First-principles data

crystal & symmetry & system & method & remark & result & observed \\
\hline
SbSiTe₃ & R3m & - & Eliashberg theory (on r²SCAN's linear response, with PBEsol's spin-orbit correction) & - & Sommerfeld coefficient γ (r2SCAN, SOC-corrected where applicable) 11.08 mJ/(mol K²); T_c (anisotropic Eliashberg, r2SCAN, any SOC correction included) 3.8 K; electron-phonon coupling strength 0.87; superconducting T_c within the isotropic approximation to Eliashberg theory 3.7 K; relative width of the superconducting gap distribution on the Fermi surface in r2SCAN, with any spin-orbit coupling correction 32 %; clean-limit London penetration depth (r2SCAN, with any spin-orbit correction) 98 nm & - \\
BeInAlTe₄ & I-4 & - & DFT-r2SCAN & - & bulk modulus B_0 34 GPa & - \\
SrMgAl & Imma & - & DFT-r2SCAN & - & cell volume per atom 27.0 Å³ per atom & - \\
KBaGa & P-3m1 & - & DFT-r2SCAN & - & ratio of the second-largest to the largest principal plasma energy 1; solar-weighted absorptance of a planar surface 51 %; visible light transmittance of a film 10 nm thick 54 %; plasmonic FOM (−Re ε/Im ε) at 633 nm 0.44; R(633 nm) 50 %; difference in %R between polarizations (λ = 633 nm) 14 points & - \\
Ba3NiO4 & R-3 & - & r²SCAN+U & - & mass per unit volume 5.99 g/cm³; formation energy ΔE_cp relative to the most competing phases 30 meV per atom & - \\
ScIrSi & Pnma & - & DFT-r2SCAN & - & bulk resistivity at room temperature 74.9 uOhm cm & - \\
Y₄Se₃ & Cmmm & - & DFT-r2SCAN & - & mass per unit volume 5.41 g/cm³; formation energy ΔE_cp relative to the most competing phases 24 meV per atom; E_coh per atom 5.15 eV per atom; Fermi-level density of states 0.51 per eV per atom & - \\
Ag₂ZrF₇ & C2/c & - & r²SCAN+rVV10 & - & mass per unit volume 6.25 g/cm³; formation energy ΔE_cp relative to the most competing phases 5 meV per atom; E_coh per atom 4.55 eV per atom & - \\
CoPtF6 & R-3 & temperature: 300, mass of: Pt, mass: 59.0 & Boltzmann equation in r²SCAN, with Pt's mass set to 59 & without scattering by spins & b-direction κ_ph at 300 K from the Peierls–Boltzmann equation at the r²SCAN level, with one element assigned a different atomic mass 8.66 W/(m·K); κ_L along c at 300 K (r2SCAN BTE, mass of one atomic species changed) 13.43 W/(m·K) & - \\
alpha-lithium aluminate & - & - & DFT-r2SCAN & - & mass per unit volume 3.41 g/cm³; formation energy ΔE_cp relative to the most competing phases -80 meV per atom & density = 3.401 g/cm³ (α) \\
ScGa(BO₃)₂ & R-3 & - & DFT-r2SCAN & - & static dielectric constant ε_0 11.7 & - \\
NaCr2Te4 & P2/m & - & DFT-r2SCAN & the magnetic order is undecided & net magnetic moment μ 0.79 μB per atom & - \\
TiSn2O4 & P42/mbc & gap: own, wavelength: 589, thickness: 500 & r²SCAN with independent particles and r²SCANh's gap, where absorption reaches 1 per μm & by direct transitions alone, 0.06 eV above the indirect gap & optical absorption edge taken at α = 1 μm⁻¹ 1.92 eV & - \\
CuBe₂GaTe₄ & I-42m & - & an optimally tuned hybrid with spin-orbit coupling & - & calculated E_gap 1.62 eV & - \\
zirconium nitride & P6₃/mmc & - & DFT-r2SCAN & - & rms Fermi velocity 5.08 10⁵ m/s & - \\
Ba₃Ga₄O₉ & P-1 & - & PBE0 & - & calculated minimum direct band gap 5.49 eV; calculated E_g (with SOC) 5.42 eV; mass per unit volume 5.16 g/cm³; formation energy ΔE_cp relative to the most competing phases -29 meV per atom & - \\
CsZnGaF₆ & Imma & - & r²SCAN0 & - & calculated minimum direct band gap 7.85 eV; mass per unit volume 4.69 g/cm³; formation energy ΔE_cp relative to the most competing phases -31 meV per atom & - \\
Sr₂MnWO₆ & P2₁/c & - & r²SCAN+U & - & calculated E_gap 2.25 eV & - \\
MnFeCo₆ (122) & Amm2 & - & DFT-r2SCAN & - & surface energy γ 2.43 J m-2 & - \\
Ir₂HfSi & Pnma & - & DFT-r2SCAN & - & r2SCAN resistivity of a square wire of width 8 nm at 300 K 86.7 uOhm cm & - \\
Ti2Cr2C3 & R-3m & - & DFT-r2SCAN & - & net magnetic moment μ 0.00 μB per atom & - \\
ThMg (210) & Pm-3m & - & DFT-r2SCAN & - & surface energy γ 1.12 J m-2 & - \\
Ca₃ZnAl₄O₁₀ & Pca2₁ & - & DFT-r2SCAN & - & formation energy -3.13 eV per atom & - \\
Gd₄AsSe₃ & R-3m & - & DFT-r2SCAN & - & site magnetic moment (max.) 7.07 Bohr magnetons; spontaneous magnetization 0.00 T; unsigned degree of spin polarisation at E_F 0.00 %; energy of the lowest non-ferromagnetic order relative to the ferromagnetic state -38 meV per magnetic atom & - \\